According to ωB97M-V//ωB97X-D3(BJ), gaseous ScCl3(NCMe) (name: (acetonitrile)trichloroscandium) has a C 2p AO contribution to the excess-electron MO (optimized anion) of 36 %, a N 2p AO contribution to the excess-electron MO (optimized anion) of 31 %, a C 2s AO contribution to the excess-electron MO (optimized anion) of 10 %, a Sc 3d AO contribution to the excess-electron MO (optimized anion) of 9 %, a fraction of the excess-electron orbital not spanned by the occupied free-atom shells at the anion equilibrium geometry of 8 % and a √⟨r²⟩ of the excess-electron orbital at the anion's equilibrium structure of 1.9 angstrom.